Calculated properties

| Crystal | Symmetry | System | Theory | Remark | Result |
|---|---|---|---|---|---|
| Pd6MnHf | P4/mmm, #123 | Li_Pd center (next to 4 Hf and 8 Pd), 1 out of 24 | MACE-MPA-0 (machine-learned potential) | - | substitution energy 0.54 eV |
| ThCr2Si2-type Co2NpSi2 | - | As_Si center, 1 out of 10 | r²SCAN | not the ground state; doubtful: the cells may be in different spin or electronic states, so their differences needn't come from the stated change | D(E) averaged from about 0.4 eV below to about 0.4 eV above EF 0.781 states/eV per atom; near-EF spin polarization 40.59 %; net spin magnetic moment per cell 19.74 μ_B; highest spin moment of any atom 3.588 μ_B |
| Ti3TaMo8 | Immm | (001) surface, 9.5 Å film | r2SCAN+SOC | - | workfunction 4.09 eV |
| W3Si5C8 | Cm, #8 | Al_Si center (site 5 of 5), 1 out of 10 | GGA-PBEsol | - | D(E) averaged from about 0.4 eV below to about 0.4 eV above EF 0.233 states/eV per atom |
| ZnCdMg4O6 | C2/m, #12 | neutral Vac_Mg center (site 1 of 2), 24 atoms/cell | LDA | - | net spin magnetic moment per cell 1.997 μ_B; highest spin moment of any atom 0.359 μ_B |
| ordered Sn0.4375Ge0.375Si0.1875 | P3m1, #156 | - | r²SCAN | - | D(E) averaged from about 0.4 eV below to about 0.4 eV above EF 0.127 states/eV per atom |
| HfSeTe | C2/m | sheet, 3 layers | HSE06+D3(BJ) | doubtful: this k-mesh is coarse for a metal | ionisation energy 5.21 eV |
| OsK2Cs2O4 | C2/m, #12 | (010) face, d_slab = 12.8 Å | HSE06 | - | electron affinity (EA) 1.81 eV |
| TaTiSi | P31m, #157 | neutral Ti_Ta center, 27-atom host supercell, chemical potentials taken from the elemental phases | r2SCAN+SOC | doubtful: it includes the strain energy of another functional's geometry | formation enthalpy -0.39 eV |
| Cu5Pd6V | Cmmm, #65 | - | HSE12s | - | D(E) averaged from about 0.4 eV below to about 0.4 eV above EF 0.377 states/eV per atom |
| LaIrPdAs2 | P4/nmm | Zr substituting for La, 1 in 8 | HSE06 | - | D(E) averaged from about 0.4 eV below to about 0.4 eV above EF 0.305 states/eV per atom |
| SnGe6STe6 | Cm, #8 | neutral Vac_Te center (site 5 of 6), 42 atoms/cell | optPBE-vdW | - | theoretical HOMO-LUMO energy gap ΔEHL 0.000 eV |